Calculations on Cd_Ga substitutional defect at a 90° Shockley partial with As core in gallium arsenide in F-43m, no. 216 (Burgers vector 1/6⟨112⟩, line along ⟨110⟩, glide plane (111), core structure: glide set, with the double-period reconstruction, one defect per 16.0 Å of line) with r2SCAN yield a shortest bond length of Cd at the dislocation core in the -1 charge state of 2.60 Å, a q_Löwdin(Cd) at the dislocation core, defect charge q = -1 of 1.27 e, a lowest-energy site to core center distance (q = -1) of 4.4 Å and an excess Voronoi volume of its most stable site in the clean dislocation core, for charge state -1 of 6.0 %.
With r2SCAN, we obtain for cadmium on the gallium sublattice at the Ga-core 30° Shockley partial dislocation in gallium antimonide in F-43m, no. 216 (Burgers vector 1/6⟨112⟩, line along ⟨110⟩, glide plane (111), core structure: glide set, with its core atoms paired along the line, one defect per 17.3 Å of line) a d_min(Cd–X) in bulk, X = any neighboring atom, charge state -1 of 2.75 Å and a net charge on the cadmium atom from Löwdin population analysis, for the bulk defect with total charge -1 of 1.20 e.